r2SCAN+D3(BJ)-ATM gives CsAgZnSe<sub>2</sub> in No. 119 a volume of 27 Å³/atom. PBEsol predicts that TiVW<sub>2</sub> in No. 65 has a lowest optical phonon at the zone centre (negative if imaginary) of 81.84 cm⁻¹, an electron-phonon coupling constant λ of 0.659 and an electrons' mean free path at 300 K of 4.441 nm. r2SCAN predicts that MgLi2SiTe4 in I-42m (-1% uniaxial strain along [100]) has a static permittivity of 8. HSE06 predicts that ordered Sc<sub>0.6</sub>Al<sub>0.4</sub>N in No. 166 (biaxially strained by +3% in the (0001) plane) has a calculated smallest direct gap of 2.954 eV, an energy relative to the unstrained cell of 30.82 meV/atom and a mean in-plane stress, positive in tension of 15.54 GPa. HSE06 gives ordered Rb<sub>2</sub>S<sub>0.5</sub>Se<sub>0.5</sub> in No. 123 (biaxially strained by +0.5% in the (001) plane) (remark: without LO-TO splitting) a top optical phonon of 153 cm-1. PET-MAD-S 1.6 (machine-learned potential) gives Ti2WNbC4 in P4mm an energy of formation of -0.7 eV/atom. HSE06 predicts that SrCaAuSb in No. 216 has a lattice constant a of 7.716 Å, a density of 6.456 g/cm³, a mean distance to the nearest neighbour of 3.341 Å, a shortest distance from Sb to its first shell of neighbours of 3.341 Å and a longest distance from Sb to its first shell of neighbours of 3.341 Å. HSE12 gives AcSCl in No. 216 (biaxially strained by -1% in the (111) plane) (remark: without LO-TO splitting) a top optical phonon of 226 cm-1. TM gives MgYAuGa in No. 216 (+2% strain along the [110] axis, no transverse cell relaxation) a mean Fermi velocity of 8.147 10⁵ m/s. PBEsol predicts that ordered Cd<sub>0.6</sub>Hg<sub>0.4</sub>S in No. 160 has a volume of 25 Å³/atom. r2SCAN+SOC gives V<sub>3</sub>Cu<sub>4</sub> in No. 191 a density of states within about 0.2 eV of the Fermi level of 0.646 states/eV per atom. HSE06@PBE predicts that Ca2PI in R-3m has a calculated band gap of 2.4 eV. HSE06 predicts that β-W (biaxially strained by +1.2% in the (110) plane) (remark: without LO-TO splitting) has a top optical phonon of 245 cm-1. PBEsol predicts that VSi<sub>3</sub>C<sub>4</sub> in No. 8 has an energy of formation of 0.0 eV/atom. PBEsol gives Sc<sub>3</sub>S<sub>2</sub> in No. 166 (+2.4% strain along the [0001] axis, no transverse cell relaxation) a calculated band gap of 0.0 eV. PBEsol on HSE06 bands + spin-orbit coupling predicts that wurtzite CdS (+0.5% uniaxial deformation along [1-100]) has an electron mobility at 300 K (mean over directions) of 387.2 cm²/(V s), an electron mobility at 300 K (along the stress) of 395.9 cm²/(V s), an electron mobility at 300 K (across the stress, on average) of 382.9 cm²/(V s), a hole mobility at 300 K (mean over directions) of 24.90 cm²/(V s), a hole mobility at 300 K (along the stress) of 22.90 cm²/(V s) and a hole mobility at 300 K (across the stress, on average) of 25.90 cm²/(V s). Experimentally, unstrained CdS (hexagonal, P63mc) has an electron mobility of 350 cm²/(V s) (300 K) and a hole mobility of 50 cm²/(V s) (300 K, highest reported). HSE12s gives Ag<sub>3</sub>TiF<sub>7</sub> in No. 160 (+2% uniaxial deformation along [11-20]) a calculated band gap of 3.8 eV. HSE06+BSE gives Sr<sub>2</sub>CaMoO<sub>6</sub> in No. 12 a binding energy of the lowest direct exciton of 1.234 eV and an energy of the lowest bright exciton of 3.075 eV. r2SCAN gives Sr<sub>6</sub>SiGeO<sub>2</sub> in No. 44 a calculated band gap of 0.4 eV. PET-OMAD-S (machine-learned potential) predicts that Cd5STeSe3 in #1 has an energy of formation of -0.5 eV/atom. PBEsol gives ScNb2Mo in Immm a density of states within about 0.2 eV of the Fermi level of 1.305 states/eV per atom, a mean Fermi velocity of 3.525 10⁵ m/s, a shear modulus (Hill average) of 52.43 GPa, a Young's modulus (Hill average) of 140.1 GPa, a Drude plasma energy (mean over directions) of 5.804 eV and a resistivity times mean free path, ρλ (mean over directions) of 6.287 10⁻¹⁶ Ω m². PBEsol predicts that Pd<sub>3</sub>S in No. 63 has a lowest optical phonon at the zone centre (negative if imaginary) of 74.87 cm⁻¹. r2SCAN gives scheelite-type HfSiO<sub>4</sub> (biaxially strained by +1.2% in the (110) plane) a lowest optical phonon at the zone centre (negative if imaginary) of 142.6 cm⁻¹, a mean electronic relative permittivity of 4.028 and a long-wavelength refractive index (mean over directions) of 2.007. Measurements on unstrained HfSiO4 (phase not stated) find an electronic permittivity of 3.8. WC predicts that rhombohedral BiAlO<sub>3</sub> has a calculated smallest direct gap of 2.956 eV.